orthorhombic Ge₂O₆Ti [No. 60], neutral O vacancy
functional: DFT (r2SCAN)
change in total supercell magnetisation on introducing a vacancy: 0.00 Bohr magnetons

orthorhombic GeLi₂OSe₂ [No. 36]
functional: DFT (r2SCAN)
theoretical VBM–CBM gap: 2.30 eV

triclinic Ba₂₄CuHf₅O₃₆ (barium copper hafnium oxide) [No. 2]
functional: r2SCAN0
mean atomic volume: 17.9 Å^3/atom

W2OsRh3 [P2/c]
functional: DFT (r2SCAN)
transport spin polarisation Pt (negative for minority spin): 0.00 %
min. plasma freq. over all directions: 3.86 eV
maximum plasma frequency over all directions: 4.74 eV
resistivity × mean free path (ρλ): 11.7 10⁻¹⁶ Ω m²
resistivity–mean free path product along the most favorable axis: 10.4 10⁻¹⁶ Ω m²
ρλ along the worst axis: 15.0 10⁻¹⁶ Ω m²

Sr2RuMoO8 [I-4]
functional: DFT (r2SCAN)
weighted surface energy of the Wulff shape: 0.58 J/m²
percentage area of the main crystallographic form in the equilibrium habit: 53 %
equilibrium morphology flatness: 1.19
elongation of the equilibrium crystal habit: 1
sphericity of the Wulff shape: 0.93
E_f of a 5 nm nanoparticle: -2.221 eV/atom

ZnBeF4 [I41/amd]
functional: DFT (r2SCAN)
bulk modulus: 124 GPa

hexagonal TiVRe₁₀N₆ (titanium vanadium rhenium nitride) [No. 187], neutral N vacancy
functional: DFT (r2SCAN)
change in total supercell magnetisation on introducing a vacancy: 0.00 Bohr magnetons

trigonal Lu₂MgHfTe₆ (lutetium magnesium hafnium telluride) [No. 162]
functional: hybrid DFT (HSE06)
theoretical VBM–CBM gap: 1.15 eV

tetragonal Y₄GaTe₃ (yttrium gallium telluride) [No. 91]
functional: DFT (r2SCAN)
bulk modulus: 59 GPa

Sr2Ge5N8 [Cc]
functional: DFT (PBEsol)
shear modulus of elasticity: 62 GPa
elastic modulus: 160 GPa

alpha-Bi₂O₅Se
functional: hybrid DFT (HSE06)
theoretical Eg (direct): 4.06 eV

cubic MgSiF₆ (magnesium hexafluorosilicate) [No. 225], (100) face
functional: DFT (r2SCAN)
surface energy σ: 0.49 J/m²

trigonal Y₆Nb₃C₈ (yttrium niobium carbide) [No. 162]
functional: DFT (r2SCAN)
formation enthalpy: -0.46 eV/atom

tetragonal Ba₄Ir intermetallic [No. 141]
functional: r2SCAN+rVV10
elongation of the equilibrium crystal habit: 1
equilibrium morphology flatness: 1.24
percentage area of the main crystallographic form in the equilibrium habit: 54 %
weighted surface energy of the Wulff shape: 0.37 J/m²
E_f of a 5 nm nanoparticle: -0.016 eV/atom
sphericity of the Wulff shape: 0.94

monoclinic Na₆Cu₇O₁₄ (sodium copper oxide) [No. 12]
functional: DFT (r2SCAN)
ρ: 4.20 g/cm^3
ΔE vs. competing phases: 33 meV per atom
cohesive energy Ec: 3.78 eV/atom
total density of states (TDOS) at EF: 0.37 per eV per atom

rhombohedral Ca₂ISb [No. 166]
functional: r2SCAN+rVV10
ρ: 4.00 g/cm^3
ΔE vs. competing phases: 14 meV per atom
cohesive energy Ec: 3.65 eV/atom